First-principles data

transition-state theory on r2SCAN+rVV10 gives one HCl molecule in organosilicate glass (SiCOH) with 25% of its bridges as Si-CH2-Si (Si32C16O48H32 model) (bottleneck geometry for a single cell: centre to nearest atom of the empty glass 2.03 Å, shortest guest–glass separation H···O 1.89 Å) (remark: not checked against measurements; the glass is a bond-switching model; what the saddle joins is unconfirmed; the barrier is only a lower bound for its path; uncertain by an order of magnitude or more; a real film may be far more permeable) a log10 of the permeability in mol/(m s Pa) (that cell's, dilute gas, 200 °C) of -18.0 and a log10 of the permeability in mol/(m s Pa) (that cell's, dilute gas, 400 °C) of -17.1.
optB88-vdW//r2SCAN+rVV10 predicts that the reaction Mo(cht)(CO)3 → Mo(cht)(CO)2* + CO (Mo(cht)(CO)3 = tricarbonyl(cycloheptatriene)molybdenum) at a full inhibitor layer of acetic acid (bound by AcOH + OH* → C2H3O2* + H2O; 5.4 per nm²), less one molecule per cell, on amorphous Al2O3 surface bearing 7.2 OH groups per nm² (simulation cell cross-section 1.11 nm²) (remark: not checked against measurements; a spectator ligand has slipped on or left its metal; one patch of a glass that a learned potential made; the reference layer relaxed to a lower form; the slab has a lower form) has a transition-state energy (relative to the separated reactants) of 1.63 eV, an activation barrier (from the adsorbed state) of 2.70 eV, a shift of the transition-state energy by the inhibitor (inhibited less uninhibited surface, each at its best site) of 1.49 eV, a reaction energy (from the separated reactants to the adsorbed products) of 1.60 eV and a reaction energy (from the separated reactants to the separated products) of 1.56 eV.
r2SCAN+rVV10 predicts that a vacuum-separated HfO2 (011) slab containing 8 cation planes and constructed from the non-centrosymmetric orthorhombic structure (space group Pca2_1) (P ∥ c, 5 H2O(ads) per face, 37 Å² cell) (remark: not checked against measurements) has a mean Bader charge of H2O bound to no cations (at the polarization's negative face) of -0.01 e, a mean bond length of H2O bound to 1 cation (at the polarization's negative face) of 2.27 Å and a mean Bader charge of H2O bound to 1 cation (at the polarization's negative face) of 0.02 e.
optB88-vdW//rev-vdW-DF2 predicts that CH3CNHC* dissociation to CH3CNC* + H* at the (10-15) surface of ruthenium (remark: not checked against measurements) has a reaction energy (each species adsorbed separately) of -0.05 eV.
ωB97X-D3(BJ) predicts that gaseous WOCl2⁻ (doublet, anion of: dichlorooxotungsten) has a Hirshfeld charge on the W atom of 0.05 e, a Hirshfeld charge on the O atom of -0.40 e, a Hirshfeld charge on each Cl atom of -0.32 e, a Hirshfeld spin population on the W atom of 0.89, a Hirshfeld spin population on the O atom of -0.02 and a Hirshfeld spin population on each Cl atom of 0.07.
optB88-vdW//r2SCAN+rVV10 gives the reaction O-H* + Ru(tmm)(CO)3 → O-Ru(CO)3(tmm·H)* (Ru(tmm)(CO)3 = tricarbonyl(trimethylenemethane)ruthenium) on OH-covered Cu2O(100) (5.6 bridging OH per nm²), a model for native Cu oxide (simulation cell cross-section 1.43 nm²) (remark: not checked against measurements) a reaction energy (from the separated reactants to the adsorbed products) of -0.41 eV.
r2SCAN+rVV10 on r2SCAN geometries gives an added Cu atom in a-La2O3 (charge state +1, averaged over cells) (remark: not checked against measurements; a learned potential made the glass; a lower path may be missing) a barrier to migrate 10 Å from its lowest site of 2.53 eV.
LDA gives wurtzite-structure AlN with 8.33% of its cation sites occupied by Lu ((0001) film, +3% biaxial strain, one Al44Lu4N48 SQS, single-domain) (remark: the same calculation in r2SCAN+rVV10 missed its lab check) a piezoelectric constant d33,f of a clamped film (along its normal) of 11.17 pm/V.
CCSD(T)//ωB97X-D3(BJ) predicts that the gas-phase dissociative electron attachment e⁻ + MeSO3H → CH3SO3 + H⁻ (parent molecule: methanesulfonic acid) (remark: not checked against measurements) has a thermochemical threshold energy at 0 K of 3.91 eV.
PBEsol (partly with r2SCAN force constants) + T-matrix and Boltzmann transport predicts that Be on Al's site in wurtzite AlN (P63mc) (charge -1, no free-carrier scattering, averaged over directions) (remark: the same calculation in r2SCAN missed its lab check on dopants that give free carriers; the defect's scattering is probably a little low) has a threshold defect concentration (lowering the lattice thermal conductivity at 300 K by 10%) of 3.1e+19 cm⁻³ and a threshold defect concentration (lowering the lattice thermal conductivity at 300 K by 50%) of 4.7e+20 cm⁻³.
ωB97X-D3(BJ) predicts that gaseous Rh(EtCp)(C2H4)⁻ (doublet, anion of: (ethylcyclopentadienyl)(ethylene)rhodium) has a zero-point energy of 5.211 eV.
r2SCAN+rVV10 gives the reaction Ga(CH3)2* + F* + Al(CH3)3(g) → Ga(CH3)3* + AlF(CH3)2(g) at a top Ga atom (originally bonded to 5 F) on non-crystalline GaF3 (1.39 nm^2 surface supercell) (remark: not checked against measurements; a state may be metastable; one site of one small amorphous model) a reaction energy of the ligand's uptake of -0.38 eV.
PBE0-D3(BJ)//ωB97X-D3(BJ) predicts that the protonolysis reaction AlCl3 + (CH3)2NNH2 → Al(CH3N(CH3)NH)Cl2 + HCl in the gas phase has a reaction enthalpy at 298 K of 31.5 kJ/mol.
r2SCAN-D4//ωB97X-D3(BJ) gives the gas-phase dissociation Ga(allyl)Me2 → Ga(allyl)Me + CH3 (remark: not checked against measurements) a bond dissociation energy at 0 K of 2.92 eV.
r2SCAN predicts that an In atom (with a share of the trapped electrons; neighbours O at 2.03, 2.11 and 2.18 Å; nearest metal In at 2.72 Å; 3.72 Å from the defect) at interstitial H (charge -1; as a hydroxyl; nearest metals Zn at 2.6 Å, Zn at 2.6 Å, In at 2.7 Å, Ga at 2.8 Å and Ga at 3.1 Å) in low-density amorphous InGaZnO4 (4.75 g/cm³) (remark: not checked against measurements; a learned potential made the glass; metals trap two of the electrons, and in HSE06 such forms are almost never as stable as charge +1; without the cell's charged background, about 0.2 eV higher per unit of positive charge; with the core hole its sign may differ) has an initial-state In 1s binding-energy shift (relative to its element's mean in the defect-free film) of 0.22 eV and an initial-state In 1s binding-energy shift (relative to the same atom without the defect) of -0.10 eV.
r2SCAN+rVV10 gives the reaction H* + H* → H2(g) (recombinative desorption) at the two atoms of one dimer (Si-H and Si-H) on otherwise clean Si(001)-2×1, with one As atom in the nearest like top site that isn't bonded to the site (2.36 nm² cell) a zero-point correction to the activation barrier of -0.10 eV and a zero-point correction to the reaction energy (to the separated products) of -0.16 eV.
HSE06-D3(BJ)//r2SCAN+rVV10 with a CCSD(T) cluster correction gives the etch step (*Si)SiCl3 + Cl(g) → *Si• + SiCl4(g) (Cl• breaking the last Si-Si back bond; once the site has reacted with 2 Cl2; Ge in place of one of the site's Si neighbours) on (2×1)-reconstructed Si(100) carrying one Cl on every dimer atom (1.18 nm^2 surface supercell) (remark: not checked against measurements; includes the strain of a crowded layer; without the halogen atom's spin-orbit coupling) an adsorption energy before reaction (negative if bound) of -0.21 eV.
rev-vdW-DF2 gives ScCl on the mixed aluminum/scandium-terminated Al3Sc (111) surface (remark: this method missed its lab check) a formation energy (against Sc(s), HCl(g) and H2(g)) of -2.30 eV.
HSE06 on r2SCAN+rVV10 geometries gives layered hexagonal Al0.67Sc0.33N (layers constrained to be planar) doped with 12.5% Zn on the cation sublattice and charge-compensated by 4.17% vacancies on the N sublattice (zero external stress, random alloy modelled by one Al26Sc16Zn6N46 SQS) (remark: this method missed its lab check) a calculated band gap (counting any defect levels) of 1.52 eV.
HSE06 ΔSCF on r2SCAN geometries gives the O atom (of those within 4 Å) whose 1s level changes most at an O vacancy (charge +2) in amorphous indium gallium zinc oxide with an atomic ratio of In:Ga:Zn = 1:3:2 (remark: not checked against measurements; a learned potential made the glass; without the cell's charged background, about 0.2 eV higher per unit of positive charge; some sites include a lasting rearrangement of the glass) a core-level O 1s binding-energy shift (relative to its element's mean in the defect-free film, mean over the 3 sites where it's bonded to 1 In, 2 Ga and 1 Zn) of 0.82 eV.
HSE06 on r2SCAN geometries predicts that a Ga atom (with a share of the trapped electrons; neighbours O at 1.87, 1.94, 1.97 and 2.32 Å; nearest metal In at 2.78 Å; 1.45 Å from the defect) at an O vacancy (charge 0; the missing O was bonded to 2 In and 1 Ga; nearest metals Ga at 1.4 Å, In at 1.8 Å, In at 2.3 Å, Zn at 2.7 Å and Zn at 3.4 Å) in amorphous indium gallium zinc oxide with an atomic ratio of In:Ga:Zn = 4:2:3 (remark: such values missed their lab check; a learned potential made the glass; the sign means little, as η is near 1) has a quadrupole coupling C_Q of ⁷¹Ga of -12.8 MHz and a field-gradient asymmetry η of 0.82.
PBEsol ΔSCF on HSE06 geometries predicts that an O atom (bonded to 2 Al at 1.75 to 1.84 Å and 1 In at 2.23 Å; 1.3 Å into the amorphous Al2O3 from the interface) in a stack of amorphous Al2O3 on amorphous InGaZn4O7 (remark: atoms' shifts narrowly missed their lab check; one small model of the interface; includes this model's interface dipole) has a core-level O 1s binding-energy shift (relative to the mean line inside the amorphous InGaZn4O7) of 0.15 eV, an initial-state part of the O 1s shift (relative to the mean line inside the amorphous InGaZn4O7) of -0.77 eV and a final-state (screening) part of the O 1s shift (relative to the mean line inside the amorphous InGaZn4O7) of 0.92 eV.
ωB97X-D3(BJ) gives the In(CH3)3 + Si2H6 → InH(CH3)2 + CH3SiH2SiH3 ligand-exchange transition state in the gas phase (singlet reaction channel) a In-C distance (breaking bond) of 2.38 Å, a In-C Mayer bond order (breaking bond) of 0.44, a Si-H distance (breaking bond) of 1.67 Å, a Si-H Mayer bond order (breaking bond) of 0.53, a In-H distance (forming bond) of 1.86 Å and a In-H Mayer bond order (forming bond) of 0.38.
transition-state theory on HSE06-D3(BJ)//r2SCAN+rVV10 with a CCSD(T) cluster correction gives the etch step (*O)3SiF + HCl(g) → (*O)2SiClF + *OH (HCl breaking the Si-O back bond) on α-cristobalite SiO2(101) surface with a coverage of 4.9 F/nm² (supercell cross-section 1.63 nm²) (remark: r2SCAN+rVV10 missed its lab check on barriers) a log10 of the rate of crossing the barrier in s⁻¹ (from the gas at 1 Torr, per free site, 25 °C) of -24.1, a log10 of the rate of crossing the barrier in s⁻¹ (from the gas at 1 Torr, per free site, 250 °C) of -12.8, a log10 of the rate of crossing the barrier in s⁻¹ (from the gas at 1 Torr, per free site, 600 °C) of -6.7, a log10 of the rate constant of crossing the barrier in s⁻¹ (from the adsorbed state, 25 °C) of -18.6 and a log10 of the rate constant of crossing the barrier in s⁻¹ (from the adsorbed state, 250 °C) of -6.2.
DLPNO-CCSD(T)/CBS//B3LYP-D4 plus ωB97M-V/SMD solvation gives the conversion of Ga(OH)2(OGa(OH)2(H2O))(H2O) into Ga(OH)2(NH2)(H2O) and Ga(OH)3(H2O) by reaction with NH3 in water (solutes in molecular (undissociated) form, 1 M in pure water, implicit solvation only) (remark: checked against only a few measurements) a Gibbs energy of reaction at 25 °C of -7.1 kJ/mol.
r2SCAN gives Si-doped polar orthorhombic HfO2 (Pca2₁) with Si on 6.25% of cation sites (ε = 0% (biaxial), (111) film, Hf30Si2O64 SQS supercell, uniform P reversal along the tetragonal-mediated path) (remark: not checked against measurements; the tetragonal structure is distorted) a switching barrier of 24.3 meV per formula unit, an energy of the reversed state relative to the start, with the dopants left in place of 14.6 meV per formula unit and a spontaneous polarization (half the charge switched along c) of 38.2 μC/cm².
r2SCAN gives HfMo2 (Fd-3m) (remark: not checked against measurements) a Fermi surface area summed over both spins of 25.3 Å⁻², a mean Fermi velocity of 6.55 ×10⁵ m/s and a density of states at the Fermi level of 0.473 states/(eV atom).
a collision-limit estimate on r2SCAN-D4//PBE0-D3(BJ) predicts that the gas-phase reaction Ir(acac)(cod) → Ir(cod) + acac (acac: acetylacetonato, cod: 1,5-cyclooctadiene) (remark: not checked against measurements) has a log10 of an upper bound on the high-pressure rate constant in s⁻¹ (200 °C) of -32.4, a log10 of an upper bound on the high-pressure rate constant in s⁻¹ (300 °C) of -22.9 and a log10 of an upper bound on the high-pressure rate constant in s⁻¹ (400 °C) of -16.3.
PBE0-D3(BJ) on r2SCAN+rVV10 geometries gives the reaction Y-O + HF → Y-F + H-O of one molecule with one Y-O bond in non-crystalline Y2Si2O7 (at one 2.26 Å bond picked for a low transition state and for a low product, with the attacked Y bonded to 8 O, and the leaving O to 1 Si and 2 Y at angles of 98° and 141° to the bond) (remark: the same calculation in r2SCAN+rVV10 missed its lab check on reaction energies; a learned potential made the glass; other bonds change too; the search is unsure in glasses with a metal; the molecule falls apart with no barrier; the attacked bond doesn't fully break) a reaction energy (from the free gas and the empty glass, negative if favourable) of -2.23 eV.
RPBE gives the Cu adatom on fcc Cu(100) (in a larger cell of 175 sites, ideal cut) (remark: the same calculation in r2SCAN missed its lab check) a migration barrier of 0.51 eV.
optB86b-vdW predicts that a parallel two-layer stack with GaSe (AbbA) below and SnSe2 (BcA) above (atomic planes listed from the bottom, A/B/C for anions, layers strained to share one in-plane unit cell) (remark: not checked against measurements) has an electrostatic potential step (vacuum above minus below) of -98.3 mV, an interlayer shear mode of rigid layers of 13.9 cm-1 and an interlayer breathing mode of rigid layers of 26.1 cm-1.
HSE06 predicts that Hf on In's site in zinc-blende InSb (F-43m) (with the pure elements as reservoirs) (remark: an unsure finite-size correction; a hybrid suits this metal reservoir poorly; not checked against measurements) has a formation energy with Fermi level in mid gap of 0.73 eV, a most stable charge with Fermi level in mid gap of 1 e and a formation energy with Fermi level at valence band top (charge +1) of 0.55 eV.